First-principles data

r2SCAN run on Ru occupying Sc sites at the coincidence-lattice interface of Al3Sc(111) against Ti-terminated TiN(111), solute at its lowest-energy site, one per 0.87 nm², with TiN strained -3.4% and -3.4% to fit a 1:4 surface-cell match at 0° rotation (remark: an idealized interface, with no sites tried inside the TiN) finished: shortest Ru-Al distance from the solute = 2.56 Å, shortest Ru-Ti distance from the solute = 3.18 Å, Bader charge of the Ru solute = -2.98 e, Hirshfeld magnetic moment of the Ru solute = 0.00 μB, Voronoi volume of the Ru solute = 15.8 Å³
r2SCAN run on Ru substituted for Cu at the (211) twin boundary of θ-phase CuAl2, lowest-energy site, one solute atom per 0.74 nm² finished: shortest Ru-Al distance from the solute = 2.44 Å, shortest Ru-Cu distance from the solute = 2.52 Å, Voronoi volume of the Ru solute = 11.9 Å³